Simulation summary

According to harmonic transition-state theory on RPBE//rev-vdW-DF2, the dissociation of adsorbed Si3H8 into adsorbed SiH3SiH2 and SiH3 on Si-terminated hexagonal MoSi2(10-11) (remark: a lower path, on which other bonds change too, may exist; further bonds break past the saddle) has a log10 of the fraction of gas-phase collisions with the surface that lead to reaction at 300 °C of -18.7. At the harmonic transition-state theory on rev-vdW-DF2 level, the dissociation step *Al(CH3)3 → *Al(CH3)2 + *CH3 on Al/Ru(0001) with 13.8 Al atoms per nm² already on the surface (cell cross-section 1.02 nm^2) (remark: this method missed its lab check on clean surfaces' barriers; the surface itself rearranges; may be too fast, as any rise to the separated fragments isn't counted) shows a log10 of the fraction of gas-phase collisions with the surface that lead to reaction at 300 °C of -0.6. According to harmonic transition-state theory on rev-vdW-DF2, the bond-breaking step BH3* → BH2* + H* on chlorine-precovered molybdenum (110), 8.9 Cl nm⁻² (cell cross-section 1.12 nm^2) (remark: this method missed its lab check on clean surfaces' barriers; any barrier to entering the layer is left out) has a log10 of the reactive sticking probability at 300 °C, assuming no blocking by the layer of 0.0. According to harmonic transition-state theory on rev-vdW-DF2, the reaction RuO4* → RuO3* + O* on Al-terminated RuAl(100) precovered with 2.8 CH3 per nm² (1.07 nm² cell) (remark: this method missed its lab check on clean surfaces' barriers; the barrier may be too high, as the path starts above the reactants' lowest state; may be too fast, as any rise to the separated fragments isn't counted) has a log10 of the reactive sticking probability at 300 °C, assuming no blocking by the layer of 0.0. According to harmonic transition-state theory on optB88-vdW//rev-vdW-DF2, the reaction Zn(C2H5)2* → Zn(C2H5)* + C2H5* on Rh(111) precovered with 6.0 Cl per nm² (1.01 nm² cell) (remark: the same calculation in rev-vdW-DF2 missed its lab check on clean surfaces' barriers; any barrier to entering the layer is left out; may be too fast, as any rise to the separated fragments isn't counted) has a log10 of the reactive sticking probability at 300 °C, assuming no blocking by the layer of 0.0. According to harmonic transition-state theory on r2SCAN+rVV10//rev-vdW-DF2, the reaction TiCpCl3* → TiCl3* + (Cp)* on Si-terminated C54-TiSi2(111) precovered with 8.8 Cl per nm² (cell cross-section 1.36 nm^2) (remark: the same calculation in rev-vdW-DF2 missed its lab check on clean surfaces' barriers; the surface itself rearranges; counts from the reactant's rearranged layer; the top may be too high, as its layer is in a higher form than the reactant's; the search may have missed a lower arrangement of the layer; may include a further rebuilding of the surface; a lower path may have been missed; only an estimate, as no saddle converged; may be too fast, as any rise to the separated fragments isn't counted) has a log10 of the reactive sticking probability at 300 °C, assuming no blocking by the layer of -33.7. According to harmonic transition-state theory on optB88-vdW//rev-vdW-DF2, the bond-breaking step NH3* → NH2* + H* on fluorine-precovered iridium (111), 7.8 F nm⁻² (cell cross-section 1.03 nm^2) (remark: the same calculation in rev-vdW-DF2 missed its lab check on clean surfaces' barriers; any barrier to entering the layer is left out) has a log10 of the reactive sticking probability at 300 °C, assuming no blocking by the layer of 0.0. According to harmonic transition-state theory on r2SCAN+rVV10//rev-vdW-DF2, the reaction Cu(dmap)2* → Cu(CH3N(CH3)CH2CH(CH2)O)(dmap)* + H* on Al-terminated θ-CuAl2(001) precovered with 1.6 dmap per nm² (1.83 nm² cell, dmap: 1-dimethylamino-2-propoxide) (remark: the same calculation in rev-vdW-DF2 missed its lab check on clean surfaces' barriers; the surface itself rearranges; the layer rearranges into a higher form than its reference, and a lower one may exist; a lower path, on which other bonds change too, may exist; may be too fast, as any rise to the separated fragments isn't counted) has a log10 of the reactive sticking probability at 300 °C, assuming no blocking by the layer of 0.0.